Computed values

1. ScAgS₂ (space group R-3m): DFT-r2SCAN ρ 3.915 g/cm^3, mean nearest-neighbour (NN) spacing 2.406 Å, unit-cell parameter a 3.775 Å, cell parameter along the c axis 22.36 Å, Ag-site bond length averaged over the 2 nearest neighbours 2.349 Å
2. Cr₂Co (space group Fd-3m), -0.5% isotropic strain within the (111) plane: PET-MAD-S 1.6 (machine-learned potential) (remark: without LO-TO splitting) maximum zone-center phonon frequency (no LO-TO splitting) 415 cm^-1
3. KMg₄P₃ (space group R-3m): DFT-HSE06 V/N 23.3 Å^3/atom
4. high-temperature hexagonal BaAl₂O₄, -0.75% uniaxial strain parallel to [1-100]: DFT (LDA) computed band gap 3.87 eV [observed: unstrained BaAl2O4 (P63): band gap 5.8 eV (approximate)]
5. Ba₂Ag₂S₃O (space group Fmmm): MACE-MPA-0 (machine-learned potential) VRH shear modulus G 23.94 GPa, Young's modulus (Voigt–Reuss–Hill average) 62.62 GPa, highest Γ-point phonon frequency of the simulation cell 345.2 cm^-1, ν (Hill average) 0.308, longitudinal wave speed c_L in a polycrystal 4.086 km s⁻¹, polycrystalline transverse sound velocity 2.152 km s⁻¹
6. VWCN (space group P3m1), -0.8% uniaxial strain along [11-20]: DFT-r2SCAN unit-cell parameter a 2.838 Å, cell parameter along the c axis 5.492 Å, ρ 11.36 g/cm^3, mean nearest-neighbour (NN) spacing 2.122 Å, minimum first-shell coordination distance d_min of N 2.128 Å, d_max from N to its first coordination shell 2.156 Å
7. Fr₂PdH₆ (space group Fm-3m), at 1 GPa: r2SCAN+SOC V/N 20.0 Å^3/atom
8. ordered In₀.₅Al₀.₅P (space group P3m1), -1.5% isotropic strain within the (0001) plane: GFN1-xTB (tight binding) total energy per atom referenced to zero strain 4.753 meV atom⁻¹, mean in-plane stress σ_∥ (positive = tensile) -2.179 GPa
9. Mn₆Se₄TeS (space group Cm): DFT-PBEsol heat of formation -0.16 eV atom⁻¹
10. KAu₂PSe₄ (space group I222), at 1.5 GPa: DFT-HSE06 min. optical phonon freq. at Γ (imag. as negative) 20.10 cm^-1
11. Ba₂H₂O₂ClBr (space group P3m1): DFT-r2SCAN electron effective mass 0.42 m0
12. NiCN₂ (space group Cmcm): PBEsol+SOC largest on-site spin moment 0.996 Bohr magnetons, maximum absolute m_orb over all atomic sites 0.081 Bohr magnetons
13. TiWCu (space group P4/nmm): DFT-r2SCAN heat of formation -0.13 eV atom⁻¹
14. Mg₂CdS₂Se (space group Cmc2₁): PET-OMat-S (machine-learned potential) bulk modulus K 51 GPa
15. InGa₂Al₂P₅ (space group R3m): DFT-PBEsol bulk modulus K 81 GPa
16. Ba₂Ta₂O₇ (space group Imma), in the Ba₂Bi₂O₇ lattice: SevenNet-l3i5 (machine-learned potential) (remark: without LO-TO splitting) maximum zone-center phonon frequency (no LO-TO splitting) 694 cm^-1